Calculated properties

At the r2SCAN ΔSCF on r2SCAN+rVV10 geometries level, a surface Cu atom (bonded to H and 9 Cu, and to Al of the adsorbate; 0.1 Å above the adsorbate-free surface's top heavy atom) beside the adsorbed product of the step AlHMe2 → AlMe2* + H* on clean Cu(111) surface (surface coverage 1.14 nm⁻²) (remark: its lab check passed, but had no case like this; the product may have lower forms) shows a core-level Cu 2p3/2 binding energy (from the Fermi level, calibrated to one measured line) of 933.00 eV, a core-level Cu 2p3/2 binding-energy shift (relative to the substrate's own line) of 0.20 eV, an initial-state part of the Cu 2p3/2 shift (relative to the substrate's own line) of 0.25 eV and a final-state (screening) part of the Cu 2p3/2 shift (relative to the substrate's own line) of -0.05 eV.